Computed values

## AgC6F5 [Cmcm], [001]–[100] shear strain: +3.38%
evGW@r²SCAN results
calculated E_g (direct): 6.143 eV

## KZnAs [P63/mmc], with the lattice vectors of RbZnAs
HSE06 results
average electron effective mass: 0.09 m_e